Computed values

SnMnLi₂Se₄ (#82), +3% biaxial strain in the (001) plane
functional: SevenNet-l3i5 (machine-learned potential)
highest zone-centre vibration of the computed cell: 302.5 cm⁻¹
energy relative to the unstrained cell: 4.325 meV/atom
mean in-plane stress, positive in tension: 0.861 GPa

KCsS (#131)
functional: mBJ
electron effective mass: 0.50 m_e

diplatinum silicide (#139)
functional: r2SCAN
lowest optical phonon at the zone centre (negative if imaginary): 136.4 cm⁻¹

RbHgGaF6 (P312)
functional: r2SCAN
volume: 18.2 Å³/atom

NbTa₅ (#65)
functional: r2SCAN
lowest optical phonon at the zone centre (negative if imaginary): 79.26 cm⁻¹

InAg₂Ca (#225)
functional: r2SCAN+SOC
volume: 21.4 Å³/atom

BiTl₃Se₄ (#139)
functional: PET-MAD-S 1.6 (machine-learned potential)
bulk modulus: 40 GPa

TiZrCSe (#187)
functional: PBEsol
resistivity at 300 K: 18.1 μΩ cm